According to the Bethe-Salpeter equation (on r²SCAN's bands), AuS3O9F3 (P21/c, #14) has a binding energy of the lowest singlet exciton by the Bethe-Salpeter equation of 2.455 eV, a height of the lowest singlet exciton above the lowest triplet of 363.1 meV, a best-polarised oscillator strength of the first bright exciton of 0.4 per nm³, a total oscillator strength of the first bright exciton of 0.13 per nm³, a separation of the lowest singlet from the first that isn't dark of 548 meV and a height of the first bright exciton above the lowest singlet of 565 meV.
According to the Bethe-Salpeter equation (on r²SCAN's bands), Be2B3C2N7 (P1) has a binding energy of the lowest singlet exciton by the Bethe-Salpeter equation of 0.572 eV, a height of the first bright exciton above the lowest singlet of 0.000 meV, a separation of the lowest singlet from the first that isn't dark of 0.000 meV, a total oscillator strength of the first bright exciton of 3.91 per nm³, a best-polarised oscillator strength of the first bright exciton of 11.7 per nm³ and a height of the lowest singlet exciton above the lowest triplet of 218.1 meV.
According to the Bethe-Salpeter equation (on r²SCAN's bands), K11InP4O16 (P1, #1) (gap: G0W0) has a binding energy of the lowest singlet exciton by the Bethe-Salpeter equation of 1.200 eV, a height of the first bright exciton above the lowest singlet of 0.000 meV, a separation of the lowest singlet from the first that isn't dark of 0.000 meV, a total oscillator strength of the first bright exciton of 0.89 per nm³, a best-polarised oscillator strength of the first bright exciton of 2.7 per nm³ and a height of the lowest singlet exciton above the lowest triplet of 1513.3 meV.
At the the Bethe-Salpeter equation (on r²SCAN's bands) level, Na2SeO4 (Fddd, #70) (gap: G0W0) shows a binding energy of the lowest singlet exciton by the Bethe-Salpeter equation of 2.047 eV, a height of the first bright exciton above the lowest singlet of 1440 meV, a separation of the lowest singlet from the first that isn't dark of 232 meV and a height of the lowest singlet exciton above the lowest triplet of 533.3 meV.
According to the Bethe-Salpeter equation (on r²SCAN's bands), zircon-type ScVO4 (I41/amd) has a binding energy of the lowest singlet exciton by the Bethe-Salpeter equation of 0.734 eV, a separation of the lowest singlet from the first that isn't dark of 324 meV and a height of the lowest singlet exciton above the lowest triplet of 360.3 meV.
According to the Bethe-Salpeter equation (on r²SCAN's bands), B4P4H16F4 (Cm, #8) has a binding energy of the lowest singlet exciton by the Bethe-Salpeter equation of 1.664 eV, a height of the first bright exciton above the lowest singlet of 0.000 meV, a separation of the lowest singlet from the first that isn't dark of 0.000 meV, a total oscillator strength of the first bright exciton of 5.57 per nm³, a best-polarised oscillator strength of the first bright exciton of 16.7 per nm³ and a height of the lowest singlet exciton above the lowest triplet of 575.5 meV.
At the the Bethe-Salpeter equation (on r²SCAN's bands) level, KCsI2 (P4/mmm, #123) (gap: G0W0) shows a binding energy of the lowest singlet exciton by the Bethe-Salpeter equation of 0.769 eV, a height of the first bright exciton above the lowest singlet of 0.000 meV, a separation of the lowest singlet from the first that isn't dark of 0.000 meV, a total oscillator strength of the first bright exciton of 1.91 per nm³, a best-polarised oscillator strength of the first bright exciton of 5.7 per nm³ and a height of the lowest singlet exciton above the lowest triplet of 163.2 meV.
According to the Bethe-Salpeter equation (on r²SCAN's bands), Ta2SrN4 (P21, #4) has a binding energy of the lowest singlet exciton by the Bethe-Salpeter equation of 0.387 eV, a height of the first bright exciton above the lowest singlet of 0.000 meV, a separation of the lowest singlet from the first that isn't dark of 0.000 meV, a total oscillator strength of the first bright exciton of 0.57 per nm³, a best-polarised oscillator strength of the first bright exciton of 1.7 per nm³ and a height of the lowest singlet exciton above the lowest triplet of 78.9 meV.
According to the Bethe-Salpeter equation (on r²SCAN's bands), TaAgRb2Se4 (Fddd, #70) has a binding energy of the lowest singlet exciton by the Bethe-Salpeter equation of 0.802 eV, a height of the first bright exciton above the lowest singlet of 286 meV, a separation of the lowest singlet from the first that isn't dark of 8 meV, a total oscillator strength of the first bright exciton of 0.13 per nm³, a best-polarised oscillator strength of the first bright exciton of 0.4 per nm³ and a height of the lowest singlet exciton above the lowest triplet of 212.1 meV.
At the the Bethe-Salpeter equation (on r²SCAN's bands) level, GeTe2Se2S6O18F6 (P-1, #2) shows a binding energy of the lowest singlet exciton by the Bethe-Salpeter equation of 1.468 eV, a height of the first bright exciton above the lowest singlet of 0.000 meV, a separation of the lowest singlet from the first that isn't dark of 0.000 meV, a total oscillator strength of the first bright exciton of 0.22 per nm³, a best-polarised oscillator strength of the first bright exciton of 0.7 per nm³ and a height of the lowest singlet exciton above the lowest triplet of 1570.9 meV.
According to the Bethe-Salpeter equation (on r²SCAN's bands), SrTe3O8 (P42/m, #84) (gap: G0W0) has a binding energy of the lowest singlet exciton by the Bethe-Salpeter equation of 0.435 eV, a height of the first bright exciton above the lowest singlet of 195 meV, a separation of the lowest singlet from the first that isn't dark of 195 meV, a total oscillator strength of the first bright exciton of 2.70 per nm³, a best-polarised oscillator strength of the first bright exciton of 8.1 per nm³ and a height of the lowest singlet exciton above the lowest triplet of 155.9 meV.
At the the Bethe-Salpeter equation (on r²SCAN's bands) level, SnP2O7 (P21/c, #14) shows a binding energy of the lowest singlet exciton by the Bethe-Salpeter equation of 1.222 eV, a height of the first bright exciton above the lowest singlet of 465 meV, a separation of the lowest singlet from the first that isn't dark of 159 meV, a total oscillator strength of the first bright exciton of 0.36 per nm³, a best-polarised oscillator strength of the first bright exciton of 1.1 per nm³ and a height of the lowest singlet exciton above the lowest triplet of 243.8 meV.